AgAsLi2S4 (space group I-42m), (100) surface, 11.1 Å film; r2SCAN+rVV10; electron affinity: 4.54 eV